Simulation summary

| Formula | Space group | Case | Functional | Remark | Conduction band minimum below the vacuum level [eV] |
|---|---|---|---|---|---|
| CdV₂Br₆ | - | two-dimensional crystal | DFT-PBEsol | - | 3.57 |
| GaIn₄AsSb₄(100) | I-4m2 | thickness t = 9.0 Å | vdW-DF-cx | - | 3.88 |
| SbAsTe3 | Pnma | sheet, 2 layers | r2SCAN+D3(BJ) | - | 4.11 |
| HgKS(001) | C2/m | thickness t = 21.3 Å | DFT-PBEsol | - | 2.00 |
| VZnAgO₄ | - | slab cut parallel to the (100) plane, ≈8-Å-thick layer | DFT (LDA) | - | 5.24 |
| AlGaAsSb(010) | Pmc2₁ | thickness t = 7.2 Å | DFT-HSE06 | - | 3.93 |
| Ga₂STe₂(100) | Imm2 | thickness t = 10.3 Å | HSEsol+SOC | - | 3.70 |
| K2NiF4-type Ca₂SiO₄(100) | - | thickness t = 7.1 Å | HSEsol | - | 1.12 |
| BiCuS₂(100) | Fdd2 | thickness t = 3.8 Å | DFT (LDA) | - | 3.42 |
| BaN3Cl | P21/m | (010) surface, 4.4 Å film | PBEsol+D3 | - | 1.86 |
| SrBe2N2 | I4/mcm | (100) surface, 11.2 Å film | DFT-r2SCAN | - | 2.69 |
| Ca2CdO3 | Immm | (001) surface, 20.0 Å film | DFT-HSE06 | - | 1.46 |
| laurionite-type BaHOCl(010) | - | thickness t = 11.9 Å | vdW-DF-cx | - | 0.35 |
| AlB₃As₄(11-20) | R3m | thickness t = 7.0 Å | DFT-PBEsol | - | 4.64 |
| NiCdF₄(100) | Cmmm | thickness t = 10.4 Å | DFT-PBEsol | - | 6.65 |
| Al2Te3 | Cc | (010) surface, 12.7 Å film | DFT-PBEsol | - | 4.11 |
| Cd₂ZnBe₃Se₃Te₃(10-10) | P31m | thickness t = 18.3 Å | revTPSS | - | 3.59 |
| Zn₃HgSSe₃(010) | Cm | thickness t = 4.0 Å | DFT-HSE06 | - | 3.39 |
| CuLi₄NCl₂(100) | Immm | thickness t = 3.6 Å | DFT-HSE06 | - | 2.25 |
| trigonal ZrLi₂F₆(11-20) | - | thickness t = 10.0 Å | DFT-HSE06 | - | 1.67 |
| CdGa4Sb4S | R3m | (11-20) surface, 6.4 Å film | DFT-PBEsol | - | 4.53 |
| AlGaInP₃(110) | Cmc2₁ | thickness t = 11.6 Å | DFT-PBEsol | - | 3.91 |
| As₂S₂Se | - | two-dimensional crystal | WC | - | 3.35 |
| Sr₂TeH₂(100) | I4/mmm | thickness t = 6.2 Å | DFT-HSE06 | doubtful: the run may have ended in a false, metastable or unconverged electronic or spin state | 3.23 |